DFT (r2SCAN) gives tetragonal ordered In₀.₅Ga₀.₂₅Al₀.₂₅As (I-4) an average volume per atom of 25 A^3/atom. hybrid DFT (HSE06) gives ZnHf2O5 (Cc) a theoretical E_gap of 5.8 eV. hybrid DFT (HSE06) gives tetragonal Ba₄Mn₂Ti₂O₁₁ (P4₂/mmc) a theoretical E_gap of 1.7 eV. DFT (PBEsol) predicts that MgCo8Ru3 (P-3m1) has a bulk modulus of 214 GPa. AFQMC on cohesion (against r2SCAN) gives orthorhombic ordered Sr₀.₅Ca₀.₅ZrNSF (Pmm2) a cohesive energy correction ΔE_coh from AFQMC of 0.06 eV per atom. r2SCAN+U predicts that cubic MgNiO₂ (Fd-3m) has an average volume per atom of 9 A^3/atom. DFT (PBEsol) predicts that cubic V₃Co₉Si₄ (Pm-3m) has a bulk modulus of 238 GPa. r2SCAN+rVV10 predicts that triclinic Y₃BiO₆ (P1) has a density of 6.21 g cm⁻³, an energy relative to competing phases of 33 meV per atom and a cohesion energy of 6.52 eV per atom.